r2SCAN+rVV10 gives a single cobalt adatom on Cu(100) whose surface layer is a quarter Cr (remark: not checked against measurements; the added element's arrangement is assumed) a hopping barrier along the easiest diffusion direction of 0.686 eV and an adatom–substrate atom exchange barrier of 0.902 eV.
r2SCAN+rVV10 predicts that an Os adatom on Pd(111) (remark: this method missed its lab check on barriers; functionals disagree on its spin; the slab's magnetism may be an artefact) has a hopping barrier along the easiest diffusion direction of 0.130 eV.
r2SCAN+rVV10 predicts that an isolated Ag adatom on the clean, W-terminated WC(0001) surface (remark: this method missed its lab check on barriers) has a hopping barrier along the easiest diffusion direction of 0.163 eV.
RPBE gives Ti/Ir(111) (single adatom, 3% biaxial compression) (remark: not checked against measurements) a hopping barrier along the easiest diffusion direction of 0.326 eV.
HSE06//r2SCAN+rVV10 gives a single Al adatom on Si(100)-(2×1), with one OH and one H on each dimer, and every OH on the same side of the row (remark: the same calculation in r2SCAN+rVV10 missed its lab check on barriers; the adatom is only metastable, as it can react with the surface; may depend on the cell and k-mesh) a hopping barrier along the easiest diffusion direction of 0.576 eV and a hopping diffusion barrier along the second easiest direction of 0.670 eV.
RPBE predicts that a Mn adatom on Pt(100) (remark: the same calculation in r2SCAN+rVV10 missed its lab check on barriers) has a hopping barrier along the easiest diffusion direction of 0.827 eV and an adatom–substrate atom exchange barrier of 0.544 eV.
RPBE predicts that a Zn adatom on Au(111) (remark: the same calculation in r2SCAN+rVV10 missed its lab check on barriers) has a hopping barrier along the easiest diffusion direction of 0.080 eV and an adatom–substrate atom exchange barrier of 0.315 eV.
RPBE predicts that an isolated Co adatom on Al(111) under 1.5% biaxial tensile strain (remark: not checked against measurements; a lower route may have been missed; the adatom is metastable, as it's lower once it enters or rearranges the surface; functionals disagree on its spin) has a hopping barrier along the easiest diffusion direction of 0.329 eV and an adatom–substrate atom exchange barrier of 0.004 eV.
GGA-PBEsol gives an isolated Al adatom on single-layer MoSe2 (remark: the same calculation in r2SCAN+rVV10 missed its lab check on barriers; the program warned about an electronic state) a hopping barrier along the easiest diffusion direction of 0.267 eV.
r2SCAN+rVV10 gives an Ag adatom on Mg(0001) (remark: this method missed its lab check on barriers) a hopping barrier along the easiest diffusion direction of 0.025 eV.
GGA-PBEsol gives a Ta adatom on Rh(100) (remark: the same calculation in r2SCAN+rVV10 missed its lab check on barriers; the adatom is metastable, as it's lower once it enters or rearranges the surface) a hopping barrier along the easiest diffusion direction of 1.360 eV and an adatom–substrate atom exchange barrier of 1.259 eV.
GGA-PBEsol gives a single Ag adatom on monolayer 1T-PtS2 (remark: the same calculation in r2SCAN+rVV10 missed its lab check on barriers) a hopping barrier along the easiest diffusion direction of 0.193 eV.
rev-vdW-DF2 predicts that a single V adatom on bare TiN(111), ending in Ti (remark: the same calculation in r2SCAN+rVV10 missed its lab check on barriers; the program warned about an electronic state) has a hopping barrier along the easiest diffusion direction of 0.137 eV.
GGA-PBEsol predicts that an isolated Pd adatom on the bare InP(110) surface (remark: the same calculation in r2SCAN+rVV10 missed its lab check on barriers; the adatom is metastable, as it's lower once it enters or rearranges the surface; it may sink or react before it hops; it lies within the top layers, so is no ordinary adatom) has a hopping barrier along the easiest diffusion direction of 0.246 eV and a hopping diffusion barrier along the second easiest direction of 1.156 eV.
r2SCAN+rVV10 predicts that an isolated Co adatom on Ag(111) under 3% biaxial tensile strain (remark: not checked against measurements) has a hopping barrier along the easiest diffusion direction of 0.048 eV.
GGA-PBEsol predicts that a S adatom on Ta(110) (remark: the same calculation in r2SCAN+rVV10 missed its lab check on barriers) has a hopping barrier along the easiest diffusion direction of 0.712 eV.
rev-vdW-DF2 predicts that a single Cr adatom on monolayer 1T-PtSe2 (remark: the same calculation in r2SCAN+rVV10 missed its lab check on barriers; a closer site of lower spin may have been missed) has a hopping barrier along the easiest diffusion direction of 0.274 eV.
RPBE gives a single cobalt adatom on Ru(0001) whose surface layer is a quarter Mg (remark: not checked against measurements; the added element's arrangement is assumed) a hopping barrier along the easiest diffusion direction of 1.141 eV and an adatom–substrate atom exchange barrier of 1.641 eV.
rev-vdW-DF2 gives a single Ga adatom on bare tetragonal W2N(001), of the β-Mo2N type (remark: the same calculation in r2SCAN+rVV10 missed its lab check on barriers; the surface is metastable, as it has a lower form) a hopping barrier along the easiest diffusion direction of 0.898 eV.
RPBE gives a single Mo adatom on Mo(110) with Bi in a quarter of its top layer (remark: not checked against measurements; the adatom is metastable, as it's lower once it enters or rearranges the surface; it may sink or react before it hops; the adatom is partly embedded, or the surface buckles under it; the added element's arrangement is assumed) a hopping barrier along the easiest diffusion direction of 1.308 eV.
r2SCAN+rVV10 gives an isolated Ga atom adsorbed on the basal plane of single-layer 1T-HfS2 (remark: this method missed its lab check on barriers; may depend on the cell and k-mesh) a hopping barrier along the easiest diffusion direction of 0.125 eV.
r2SCAN+rVV10 predicts that a single N adatom on bare CoSi2(111), ending in a Si-Co-Si trilayer (remark: this method missed its lab check on barriers) has a hopping barrier along the easiest diffusion direction of 0.692 eV.
rev-vdW-DF2 predicts that an isolated Na adatom on single-layer MoTe2 (remark: the same calculation in r2SCAN+rVV10 missed its lab check on barriers) has a hopping barrier along the easiest diffusion direction of 0.066 eV.
r2SCAN+rVV10 gives a single Zr adatom on bare RuAl(110) (remark: this method missed its lab check on barriers; the program warned about an electronic state; the slab's magnetism may be an artefact) a hopping barrier along the easiest diffusion direction of 1.160 eV and a hopping diffusion barrier along the second easiest direction of 1.172 eV.